First-principles data

[DFT (PBEsol)] vacancy-compensated Al-doped Pca2₁ Hf₀.₂₅Zr₀.₇₅O₂, Al on 12.5% of cation sites and vacancies on 3.12% of O sites, σ = 0, Zr₂₁Hf₇Al₄O₆₂ SQS (one configuration), monodomain, direction 1 = longest axis, direction 3 = +P defined from the fluorite structure (remark: not checked against measurements; a more distorted form of the stress-free polar phase is lower; functionals disagree widely): piezoelectric modulus e33 = -3.06 C m⁻²
[DFT (PBEsol)] vacancy-compensated Ba-doped Pca2₁ HfO₂, Ba on 6.25% of cation sites and vacancies on 3.12% of O sites, coherently strained (111) film, +2% biaxial, disorder represented by one Hf₃₀Ba₂O₆₂ quasirandom cell, single ferroelectric domain, 1-axis long, 3-axis parallel to the fluorite-referenced polarization (remark: not checked against measurements; the polar phase is strongly distorted; functionals disagree widely): piezoelectric modulus e33 = -2.12 C m⁻²
[DFT (r2SCAN)] polar orthorhombic (Pca21) ZrO₂ with La on 6.25% of the cation sites and Cl on 3.12% of the anion sites, σ = 0, Zr₃₀La₂O₆₂Cl₂ SQS (one configuration), monodomain, direction 1 = longest axis, direction 3 = +P defined from the fluorite structure (remark: not checked against measurements): piezoelectric modulus e33 = -1.75 C m⁻², piezoelectric modulus e31 = -2.08 C m⁻², piezoelectric modulus e32 = -1.93 C m⁻², piezoelectric modulus e15 = -0.32 C m⁻², piezoelectric modulus e24 = 0.64 C m⁻²
[hybrid DFT (HSE06)] vacancy-compensated Ga-doped Pca2₁ Hf₀.₂₅Zr₀.₇₅O₂, Ga on 12.5% of cation sites and vacancies on 3.12% of O sites, σ = 0, Zr₂₁Hf₇Ga₄O₆₂ SQS (one configuration), monodomain, direction 1 = longest axis, direction 3 = +P defined from the fluorite structure (remark: not checked against measurements; the polar phase is strongly distorted): piezoelectric modulus e33 = -1.37 C m⁻², piezoelectric modulus e31 = -1.38 C m⁻², piezoelectric modulus e32 = -1.78 C m⁻², piezoelectric modulus e15 = -0.15 C m⁻², piezoelectric modulus e24 = 0.67 C m⁻²
[r²SCAN+rVV10] polar orthorhombic (Pca21) Hf0.5Zr0.5O2 with La on 12.5% of the cation sites and Mo on 6.25% of the cation sites, stress-free, one quasi-random Hf13Zr13La4Mo2O64 cell, single domain, axis 1 the long one and 3 along the polarization as counted from fluorite (remark: not checked against measurements): piezoelectric modulus e33 = -1.90 C m⁻², piezoelectric modulus e31 = -2.20 C m⁻², piezoelectric modulus e32 = -1.37 C m⁻², piezoelectric modulus e15 = -0.18 C m⁻², piezoelectric modulus e24 = 0.71 C m⁻²